Computed values

bare anatase-phase TiO2 (101) substrate, surface Ti atom (bonded to 5 O, and to As of the adsorbate; 0.8 Å below the adsorbate-free surface's top heavy atom) beside intact adsorbed AsH3, adsorbate coverage of 0.86 per nm² by r2SCAN+rVV10 => shortest bond length Ti-O 1.82 Å, longest bond length Ti-O 2.03 Å, bond length Ti-As (to the adsorbate) 2.90 Å